reaction Mo((CH3)3CN)* + O* → Mo(CH3C(CH2)(CH3)N)* + OH* on Mo(111) by RPBE//rev-vdW-DF2 (remark: this method puts whole depositions too far uphill) → reaction energy (each species adsorbed separately) 0.45 eV
splitting of SiCl$_3$N(CH$_3$)$_2$* into N(CH$_3$)$_2$* and SiCl$_3$* on the tetragonal MoSi$_2$(112) surface with silicon as the outermost layer by rev-vdW-DF2 (remark: not checked against measurements) → reaction energy (each species adsorbed separately) -0.83 eV
*MoBr$_4$ + *SiI$_3$ → *MoBr$_3$ + *SiBrI$_3$ on Si-terminated Mo$_3$Si(110) by rev-vdW-DF2 (remark: this method puts whole depositions too far uphill) → reaction energy (each species adsorbed separately) -0.20 eV
formation of Mo(NH)F$_5$* and F* from Mo(NH)F$_6$* on the Mo/N-terminated β-Mo$_2$N(001) slab by rev-vdW-DF2 (remark: this method puts whole depositions too far uphill) → reaction energy (each species adsorbed separately) -1.37 eV
cyclo[C(CHC)CHCHCHCH]* → CHCHCHCHCCHC* on Ni(111) by r2SCAN+rVV10//rev-vdW-DF2 (remark: not checked against measurements) → reaction energy (each species adsorbed separately) 0.55 eV
bare (111) face of copper, reaction [C11H19O2]* + Ru(tmm)(CO)3 → [C11H19O2]Ru(tmm)(CO)2* + CO (Ru(tmm)(CO)3 = tricarbonyl(trimethylenemethane)ruthenium) at a full inhibitor layer of 2,2,6,6-tetramethyl-3,5-heptanedione (enol) (bound by Hthd → C11H19O2* + ½ H2; 1.3 per nm²), slab cell with a surface area of 1.48 nm² by rev-vdW-DF2//r2SCAN+rVV10 (remark: not checked against measurements) → reaction energy (from the separated reactants to the adsorbed products) 0.83 eV, reaction energy (from the separated reactants to the separated products) 1.29 eV
C–C scission step star-C4* → CCC* + C* on the Ru (10$\bar{1}$5) facet, star-C4: three bare carbon atoms around a fourth by rev-vdW-DF2 (remark: not checked against measurements) → reaction energy (each species adsorbed separately) -1.14 eV
Al(CH$_3$)$_2$Cl$_2$* → Al(CH$_3$)Cl$_2$* + CH$_3$* on Al-terminated θ-CuAl$_2$(001) by RPBE//rev-vdW-DF2 (remark: this method puts whole depositions too far uphill) → reaction energy (each species adsorbed separately) -0.39 eV
amorphous SiO$_2$ with 4.1 OH/nm², reaction O-H* + SiH(NMe2)3 → O-Si(NMe2)3* + H2 (SiH(NMe2)3 = tris(dimethylamino)silane), slab cell with a surface area of 1.45 nm² by optB88-vdW//r2SCAN+rVV10 (remark: not checked against measurements; one patch of a glass that a learned potential made; the slab has a lower form) → reaction energy (from the separated reactants to the adsorbed products) -2.13 eV, reaction energy (from the separated reactants to the separated products) -2.03 eV, reaction energy (from the separated reactants to the separated products, with the surface annealed) -2.14 eV, desorption energy of the gaseous product 0.10 eV
2×1-reconstructed clean Si(001) surface at +1.5% biaxial in-plane strain, reaction C (adatom) + Si (top layer) → C (top layer) + Si (adatom) (an adatom's exchange into the top layer), lateral cell area of 2.44 nm² by RPBE//r2SCAN+rVV10 (remark: not checked against measurements; a bare dimer is flat rather than buckled in some state; on this stretched face a flat dimer may be lower) → reaction energy -0.41 eV
W(110) surface, no adsorbates or surface termination groups, reaction SiH3* → SiH2* + H* (further dissociation; following SiH4 → SiH3* + H*; the grafted Si is bonded to three W of the surface), lateral cell area of 1.13 nm² by RPBE//r2SCAN+rVV10 (remark: not checked against measurements) → reaction energy -0.36 eV
reaction Si(CH3)3(OC(CF3)(CHC(CF3)(O)))* → hfac* + Si(CH3)3* on Ir(111), hfac: hexafluoroacetylacetonate by r2SCAN+rVV10//rev-vdW-DF2 (remark: not checked against measurements) → reaction energy (each species adsorbed separately) -0.03 eV
Ti(0001) with a terrace Cl coverage of 0.8 nm⁻², etch step *TiCl2 + *Cl → TiCl3(g) (the Ti is an adatom, and takes Cl from the terrace), A = 1.19 nm² per surface cell by RPBE//r2SCAN+rVV10 (remark: not checked against measurements; its electronic state is in doubt; r2SCAN+rVV10's magnetism here may be an artefact) → reaction energy (to the adsorbed product in its lowest form found) 0.25 eV
dissociation of adsorbed SiCl$_3$F into adsorbed SiCl$_2$F and an adsorbed Cl atom on Si-terminated IrSi(011) (axes b < a < c) by RPBE//rev-vdW-DF2 (remark: not checked against measurements) → reaction energy (each species adsorbed separately) -1.34 eV
bare C54 TiSi$_2$(001) surface, reaction HfCl4 → HfCl3* + Cl* at a full inhibitor layer of butanethiol (bound by BuSH → C4H9S* + H*; 5.1 per nm²), slab cell with a surface area of 1.57 nm² by rev-vdW-DF2//r2SCAN+rVV10 (remark: not checked against measurements; other bonds change too; the inhibitors move aside, over an unknown barrier; the slab has a lower form) → reaction energy (from the separated reactants to the adsorbed products) 1.32 eV
NHN* → N$_2$* + H* on the N-terminated ε-TaN(10$\bar{1}$1) surface by RPBE//rev-vdW-DF2 (remark: not checked against measurements) → reaction energy (each species adsorbed separately) -0.32 eV
step TaCl$_5$* + Al* → TaCl$_4$* + AlCl* on Al$_3$Ta(110) with Al termination by rev-vdW-DF2 (remark: this method puts whole depositions too far uphill; the program warned about an electronic state) → reaction energy (each species adsorbed separately) -0.68 eV
Langmuir–Hinshelwood step cyclo[CH(O)CH$_2$CH$_2$CHCHCH](a) + O(a) → cyclo[CH(O)CH$_2$CHCHCHCH](a) + OH(a) over Rh(111) by optB88-vdW//rev-vdW-DF2 (remark: not checked against measurements) → reaction energy (each species adsorbed separately) 0.17 eV
Si(100) 2×1 with both atoms of every dimer bearing one I, etch step (*Si)2(*SiI)SiI + I2(g) → (*Si)2SiI2 + *SiI2 (I2 breaking the Si-Si dimer bond), A = 1.18 nm² per surface cell by HSE06-D3(BJ)//r2SCAN+rVV10 (remark: not checked against measurements; a ligand bridges two atoms, which the equation doesn't show; includes the strain of a crowded layer; other bonds change too) → reaction energy (from the separated reactants to the product) 1.71 eV
model native oxide of Cu: Cu$_2$O(100), bridging OH coverage 5.6 per nm², reaction CoCp(CO)2 → C7H4CoO2* + H* (by C-H scission; CoCp(CO)2 = dicarbonyl(cyclopentadienyl)cobalt), slab cell with a surface area of 1.43 nm² by r2SCAN+rVV10 (remark: not checked against measurements) → reaction energy (from the separated reactants to the adsorbed products, with the surface annealed) -0.99 eV
hydroxylated monoclinic HfO2(-111), with 2.3 terminal OH and 2.3 bridging OH per nm², reaction aniline → NHPh* + H* (by N-H scission), 1.31 nm² cell by ωB97M-V//r2SCAN+rVV10 (remark: not checked against measurements; the reference surface relaxed to a lower form; the surface rearranged as it relaxed) → reaction energy (from the separated reactants to the adsorbed products, with the surface annealed) -0.96 eV
the reaction Ti(CH3CH(CH3)O)4(NH2)* → Ti(CH3CH(CH3)O)3(NH2)* + CH3CH(CH3)O* on N/Ti-terminated TiN(100) by RPBE//rev-vdW-DF2 (remark: this method puts whole depositions too far uphill) → reaction energy (each species adsorbed separately) -0.18 eV
β-Si$_3$N$_4$(0001) with 6.0 OH/nm² and 6.0 NH/nm², reaction O-H* + MoCp2H2 → O-MoH2(C5H5)* + CpH (MoCp2H2 = bis(cyclopentadienyl)dihydridomolybdenum), slab cell with a surface area of 1.50 nm² by HSE06-D3(BJ)//r2SCAN+rVV10 (remark: not checked against measurements; the slab has a lower form) → reaction energy (from the separated reactants to the adsorbed products) 0.06 eV, reaction energy (from the separated reactants to the separated products) 1.07 eV, desorption energy of the gaseous product 1.01 eV
splitting of adsorbed SiClN(C(CH$_3$)(NCH$_3$))(CH$_3$) into surface-bound SiCl and N,N'-dimethylacetamidinate fragments on the NiSi(111) face terminated by both nickel and silicon, Me-amd: N,N'-dimethylacetamidinate by optB88-vdW//rev-vdW-DF2 (remark: not checked against measurements) → reaction energy (each species adsorbed separately) -0.71 eV
CH$_2$* → CH* + H* on the Si-terminated NiSi$_2$(111) surface by rev-vdW-DF2 (remark: not checked against measurements) → reaction energy (each species adsorbed separately) 0.52 eV
organosilica glass (SiCOH) with Si:CH3 = 3:2 (model composition Si$_{27}$C$_{18}$O$_{45}$H$_{54}$), reaction Si-O + NH3 → Si-NH2 + H-O of one molecule with one Si-O bond, one typical bond, r = 1.63 Å, θ(Si–O–Si) = 148°, nearest neighbors of attacked Si: 3 O and 1 C, of leaving O: 2 Si by rev-vdW-DF2 on r2SCAN+rVV10 geometries (remark: the same calculation in r2SCAN+rVV10 missed its lab check on reaction energies; the glass is a bond-switching model) → reaction energy (from the free gas and the empty glass, negative if favourable) 0.66 eV
the reaction AlCl2I* → AlClI* + Cl* on Al-terminated γ-TiAl(110) by optB88-vdW//rev-vdW-DF2 (remark: this method puts whole depositions too far uphill) → reaction energy (each species adsorbed separately) 0.12 eV
the reaction SiH2I2* → SiHI2* + H* on Co/Si-terminated CoSi(100) by optB88-vdW//rev-vdW-DF2 (remark: not checked against measurements; an adsorbate has partly split) → reaction energy (each species adsorbed separately) -0.10 eV
amorphous Al2O3 with 7.2 OH per nm², reaction O-H* + SiMe3(NEt2) → O-SiMe3* + HNEt2 (SiMe3(NEt2) = (diethylamino)trimethylsilane), 1.11 nm² cell by optB88-vdW//r2SCAN+rVV10 (remark: not checked against measurements; one patch of a glass that a learned potential made; the slab has a lower form) → reaction energy (from the separated reactants to the adsorbed products) -1.60 eV, reaction energy (from the separated reactants to the separated products) -1.12 eV, desorption energy of the gaseous product 0.48 eV
amorphous Ta2O5 with 4.7 OH per nm², reaction O-H* + HfCpCl3 → O-HfCl3* + CpH (HfCpCl3 = trichloro(cyclopentadienyl)hafnium), 1.27 nm² cell by optB88-vdW//r2SCAN+rVV10 (remark: not checked against measurements; one patch of a glass that a learned potential made; other bonds change too; the slab has a lower form) → reaction energy (from the separated reactants to the adsorbed products) -1.35 eV, reaction energy (from the separated reactants to the separated products) -0.77 eV, desorption energy of the gaseous product 0.58 eV
reaction NbH3Cp2* → NbH3(cyclo[CCHCHCHCH])(Cp)* + H* on Si-terminated NbSi2(10-12) by RPBE//rev-vdW-DF2 (remark: this method puts whole depositions too far uphill) → reaction energy (each species adsorbed separately) -0.31 eV
CH$_3$I* dissociation to CH$_3$* + I* at the (0001) surface of cobalt by RPBE//rev-vdW-DF2 (remark: not checked against measurements) → reaction energy (each species adsorbed separately) -1.31 eV